Simulation summary

Compound, Space group, System, Functional, Result
NbReS2Se2, P3m1, -, DFT-PBE, electronic density of states near the Fermi level (within about 0.2 eV) 0.728 states/eV per atom; spin polarisation in the vicinity of the Fermi level 10.75 %; highest spin magnetic moment among all atomic sites 0.226 μB
Ba1 Ca1 F4, P4/mmm, "+3% biaxial strain in the (001) plane, other dimensions held", DFT-r2SCAN, electron band mass 0.63 m₀